First-principles data

Formula  Space group  Functional  Result
orthorhombic Ba5SeS4  Immm  r²SCAN+rVV10  mean Ba on-site force constant 72 N/m; mean Se on-site force constant 68 N/m; mean S on-site force constant 59 N/m
monoclinic Ca2MnZrO6  P2_1/c  r²SCAN+U  mean Ca on-site force constant 118 N/m; mean Mn on-site force constant 442 N/m; mean Zr on-site force constant 371 N/m; mean O on-site force constant 194 N/m
orthorhombic BaSrMgSe3  Pnma  r²SCAN+rVV10  mean Ba on-site force constant 71 N/m; mean Sr on-site force constant 58 N/m; mean Mg on-site force constant 108 N/m; mean Se on-site force constant 83 N/m
PrCrTeO6  P-31c  r²SCAN+U  mean Pr on-site force constant 161 N/m; mean Cr on-site force constant 393 N/m; mean Te on-site force constant 746 N/m; mean O on-site force constant 231 N/m
rhombohedral NaYS2  R-3m  r²SCAN  mean Na on-site force constant 32 N/m; mean Y on-site force constant 142 N/m; mean S on-site force constant 100 N/m
orthorhombic Cr2SnTeO8  Cmmm  r²SCAN+U  mean Cr on-site force constant 342 N/m; mean Sn on-site force constant 442 N/m; mean Te on-site force constant 707 N/m; mean O on-site force constant 258 N/m
monoclinic Cu(BF4)F  C2/c  r²SCAN  mean Cu on-site force constant 233 N/m; mean B on-site force constant 578 N/m; mean F on-site force constant 210 N/m
monoclinic LaSbO4  P2_1/c  r²SCAN  mean La on-site force constant 169 N/m; mean Sb on-site force constant 602 N/m; mean O on-site force constant 205 N/m